Computed values

Compound & Symmetry & System & Functional & Remark & Result \\
\hline
Mg₃Pd₂RuSn₃ & P6̄2m, No. 189 & (101̄0) surface, film 6.6 angstroms in thickness & DFT-r2SCAN & - & surface formation energy 1.09 J m⁻² \\
Ba2AuP & Fm-3m & (110) surface, 13.8 Å film & HSE03 & - & computed band gap E_g 0.76 eV \\
Ir4Pt5 & I4/mmm & (110) surface, 11.7 Å film & DFT-HSE06 & - & electron work function 5.77 eV \\
TaSn3S7Se & P3m1 & - & rVV10 & - & N(E) within ~0.4 eV of E_F 0.231 states/eV per atom \\
AlCs₂FH₄ & P4/mmm, No. 123 & - & DFT-r2SCAN & - & c33 67.48 GPa; c44 17.87 GPa; enthalpy of mixing ΔH_mix from the P4/mmm end members Cs₂AlF₅ and Cs₂AlH₅ 19.73 meV per atom; Poisson's ratio (Hill) 0.231; longitudinal acoustic velocity (polycrystalline average) 3.561 km s⁻¹; polycrystalline transverse sound velocity 2.107 km s⁻¹ \\
Mn₅Ti₄W & P4/mmm, No. 123 & - & DFT-r2SCAN & doubtful: it includes the strain energy of another functional's geometry & E_form -0.08 eV/atom \\
La3InO6 & Cmc21 & Pb substituting for In, 1 in 4 & DD-PBE0 & - & computed energy gap between occupied and unoccupied states 2.098 eV; net spin magnetic moment per cell 1 μ_B; largest atomic spin magnetic moment 0.290 μ_B \\
AgPd₆Sb & P4/mmm, No. 123 & neutral antisite antimony on the silver sublattice (Sb_Ag), simulation box of 32 atoms & DFT-HSE06 & - & N(E) within ~0.4 eV of E_F 0.431 states/eV per atom \\
FeCo2Ga & Fm-3m & - & DFT-PBEsol & - & N(E) within ~0.4 eV of E_F 0.487 states/eV per atom; spin polarization ratio near the Fermi energy -9.28 %; largest atomic spin magnetic moment 2.764 μ_B \\
MgHg4SeTe4 & Imm2 & - & DFT-PBEsol & without LO-TO splitting & maximum zone-center phonon frequency (no LO-TO splitting) 261 cm⁻¹ \\
Bi₃LuO₆ & R3̄, No. 148 & - & DFT-r2SCAN & - & computed largest E_g near the Fermi energy 2.751 eV; computed energy gap between occupied and unoccupied states 2.751 eV \\
Ba3FeNb2O9 & P-3m1 & Ti substituting for Nb, 1 in 6 & DFT-r2SCAN & - & N(E) within ~0.4 eV of E_F 0.110 states/eV per atom; spin polarization ratio near the Fermi energy -99.96 %; net spin magnetic moment per cell 13 μ_B; largest atomic spin magnetic moment 3.818 μ_B \\
AlCo₂Si₂ & P3̄m1, No. 164 & germanium substituting for cobalt (Ge_Co), 1 in every 12 substituted & DFT-r2SCAN & - & N(E) within ~0.4 eV of E_F 0.217 states/eV per atom \\
AtPoRh & C2/m, No. 12 & isolated sheet, 1L & HSE06+D3(BJ) & - & computed smallest direct gap 1.618 eV \\
Sc5Pd4Zn & P4/mmm & - & DFT-PBEsol & - & N(E) within ~0.2 eV of E_F 0.743 states/eV per atom \\
CdPb₂Se₃ & P3̄m1, No. 164 & - & mBEEF & - & hole eff. mass (directional harmonic avg.) 0.380 m_e \\
AsSb₂Sc₄Te & P2/m, No. 10 & tungsten substituting for scandium (W_Sc) (next to 2 As, 3 Sb and 1 Te), 1 in every 16 substituted & SOGGA & - & N(E) within ~0.4 eV of E_F 0.381 states/eV per atom \\
Th3Sb4 & I-43d & Ge substituting for Sb, 1 in 16 & DFT-r2SCAN & - & energy of substitution 0.98 eV \\
Ag₃Ca₄MgSr₄ & P1, No. 1 & - & PET-OMat-S (machine-learned potential) & - & E_form -0.18 eV/atom \\
Ba₂HfO₄ & I4/mmm, No. 139 & lutetium substituting for hafnium (Lu_Hf), 1 in every 5 substituted & DFT-r2SCAN & - & largest atomic spin magnetic moment 0.235 μ_B \\
Sc3Pd2Ni & P4/mmm & neutral Ni vacancy, 24-atom cell & DFT-PBEsol & - & N(E) within ~0.4 eV of E_F 0.743 states/eV per atom \\
ScRh6Ga5 & Cmmm & (010) surface, 12.8 Å film & HISS & - & computed band gap E_g 0.00 eV \\
IrLa₂Sn₈ & Cmmm, No. 65 & bismuth substituting for tin (Bi_Sn) (site 2 of 3), 1 in every 24 substituted & optB88-vdW & - & N(E) within ~0.4 eV of E_F 0.469 states/eV per atom \\
BrPoRh & - & neutral vacant rhodium site (Va_Rh) in a sheet, simulation box of 36 atoms & DFT-PBEsol & - & electron affinity χ 4.57 eV \\